HISS gives monoclinic Co6IrCu2Ru6 (No. 8) (+1.6% uniaxial strain along [001]) (remark: not the ground state) a theoretical band-gap energy of 0.00 eV.